| crystal | space group | case | functional | remark | result |
|---|---|---|---|---|---|
| Ti6MoFe | I4/mmm | +2.25% uniaxial strain along [001] | HSE06 | - | density of states within about 0.2 eV of the Fermi level 0.757 states/eV per atom |
| Au4 Pd1 Y1 | F-43m | - | r²SCAN | - | density of states within about 0.2 eV of the Fermi level 0.531 states/eV per atom; energy relative to the R3m structure 61.53 meV/atom |
| Bi1 Na1 O6 Ru1 Sb1 | R3 | - | optPBE-vdW | - | density of states within about 0.2 eV of the Fermi level 0.479 states/eV per atom; spin polarisation near the Fermi level -98.77 %; largest spin moment on one atom 0.785 μB |
| Hf4CdC2As | P-6m2 | - | LDA | - | density of states within about 0.2 eV of the Fermi level 0.560 states/eV per atom |
| dihafnium sulfide | P63/mmc | +2.25% shear strain between [0001] and [11-20] | r²SCAN+SOC | doubtful | density of states within about 0.2 eV of the Fermi level 0.446 states/eV per atom |
| Au2GaSn2 | Cmc21 | -2.4% uniaxial strain along [010] | PBEsol | - | density of states within about 0.2 eV of the Fermi level 0.262 states/eV per atom; energy relative to the unstrained cell 2.647 meV/atom; uniaxial stress, positive in tension -1.546 GPa |
| ordered Sr0.25Ca0.75Cu | P3m1 | - | MS-PBEl | - | density of states within about 0.2 eV of the Fermi level 0.539 states/eV per atom |
| Se6 Sn1 Ta1 Ti1 | P3m1 | - | r²SCAN+rVV10 | - | density of states within about 0.2 eV of the Fermi level 0.328 states/eV per atom; shear modulus (Hill average) 24.15 GPa; Young's modulus (Hill average) 59.71 GPa; elastic constant C11 127.2 GPa; elastic constant C12 31.40 GPa; elastic constant C13 11.68 GPa |
| In5AsSb4 | R3m | +4.5% biaxial strain in the (0001) plane | r²SCAN | - | density of states within about 0.2 eV of the Fermi level 0.055 states/eV per atom; energy relative to the unstrained cell 37.16 meV/atom; mean in-plane stress, positive in tension 3.650 GPa |
| Al3 Cu2 Ru1 | P-3m1 | - | r²SCAN+rVV10 | - | density of states within about 0.2 eV of the Fermi level 0.291 states/eV per atom |
| cobalt digermanide | P42/mnm | +3% biaxial strain in the (001) plane | HSEsol+SOC | - | density of states within about 0.2 eV of the Fermi level 0.341 states/eV per atom; energy relative to the unstrained cell 17.44 meV/atom; mean in-plane stress, positive in tension 5.755 GPa |
| Ga1 Mo1 Rh6 | P4/mmm | -1.2% uniaxial strain along [100] | PBEsol | - | density of states within about 0.2 eV of the Fermi level 0.674 states/eV per atom; energy relative to the unstrained cell 2.525 meV/atom; uniaxial stress, positive in tension -5.057 GPa |
| A15 V3Ir | Pm-3n | +1.5% shear strain between [110] and [001] | LDA | doubtful | density of states within about 0.2 eV of the Fermi level 0.715 states/eV per atom |
| Cu3 Ga1 S6 | Cmmm | - | r²SCAN | doubtful: it relaxed to a cell whose proportions differ from the given one's by over 8% | density of states within about 0.2 eV of the Fermi level 0.556 states/eV per atom |
| Mn1 Ni2 | Cm | - | PBEsol | - | density of states within about 0.2 eV of the Fermi level 1.047 states/eV per atom; largest spin moment on one atom 2.850 μB |
| Sc2PdZn | Fm-3m | - | PBEsol | - | density of states within about 0.2 eV of the Fermi level 0.640 states/eV per atom; mean Fermi velocity 4.541 10⁵ m/s |
| Ag2 Co5 Ir1 | Amm2 | -1% uniaxial strain along [001] | PBEsol | - | density of states within about 0.2 eV of the Fermi level 1.155 states/eV per atom; spin polarisation near the Fermi level -65.25 %; largest spin moment on one atom 1.853 μB; energy relative to the unstrained cell 0.457 meV/atom; uniaxial stress, positive in tension -1.286 GPa |
| In1 Mg1 Ni1 Pt1 | F-43m | at 2 GPa | TM | - | density of states within about 0.2 eV of the Fermi level 0.511 states/eV per atom; mean Fermi velocity 6.659 10⁵ m/s |
| La5As4Bi | R-3m | - | r²SCAN | - | density of states within about 0.2 eV of the Fermi level 0.124 states/eV per atom |
| hafnium disilicide | P6222 | - | HSE06 | - | density of states within about 0.2 eV of the Fermi level 0.277 states/eV per atom |
| In5 La1 Mn1 | P4/mmm | - | WC | - | density of states within about 0.2 eV of the Fermi level 0.631 states/eV per atom; spin polarisation near the Fermi level -28.99 %; largest spin moment on one atom 2.965 μB |
| Cd3SnTe4 | Pm-3m | +2.25% shear strain between [110] and [001] | rSCAN | - | density of states within about 0.2 eV of the Fermi level 0.177 states/eV per atom; energy relative to the unstrained cell 0.967 meV/atom; shear stress 0.478 GPa |
| Cu1 In1 Sn1 | F-43m | +1% uniaxial strain along [100] | PBEsol | - | density of states within about 0.2 eV of the Fermi level 0.363 states/eV per atom; mean Fermi velocity 11.67 10⁵ m/s; energy relative to the unstrained cell 0.294 meV/atom; uniaxial stress, positive in tension 0.516 GPa |
| As1 C4 Hf5 | Immm | - | r²SCAN+D3(BJ)-ATM | - | density of states within about 0.2 eV of the Fermi level 0.154 states/eV per atom |
| Au2 Ga2 La1 Mg2 | R-3m | on the lattice of Mg2HfAu2Ga2 | r²SCAN | - | density of states within about 0.2 eV of the Fermi level 0.523 states/eV per atom |
| Al1 Pd2 Sr2 | Fdd2 | - | LDA | - | density of states within about 0.2 eV of the Fermi level 0.536 states/eV per atom |
| In1 Pd3 Sn2 | P-6m2 | at 2 GPa | r²SCAN | - | density of states within about 0.2 eV of the Fermi level 0.445 states/eV per atom |
| bismuth(III) telluride | C2/m | at 0.5 GPa | rev-vdW-DF2 | - | density of states within about 0.2 eV of the Fermi level 0.073 states/eV per atom |
| Ni3Au2CuSn2 | Pm | +2.4% uniaxial strain along [100], other dimensions held | r²SCAN+SOC | - | density of states within about 0.2 eV of the Fermi level 0.550 states/eV per atom |
| GeSbTe3 | P21/m | - | r²SCAN+rVV10 | doubtful | density of states within about 0.2 eV of the Fermi level 0.534 states/eV per atom |
| B2 PdCu | - | - | AM05 | - | density of states within about 0.2 eV of the Fermi level 0.983 states/eV per atom; mean Fermi velocity 3.144 10⁵ m/s; shear modulus (Hill average) 56.00 GPa; Young's modulus (Hill average) 152.9 GPa; elastic constant C11 213.4 GPa; elastic constant C12 176.9 GPa |
| O5 Ti4 | I4/m | - | LDA | - | density of states within about 0.2 eV of the Fermi level 0.434 states/eV per atom |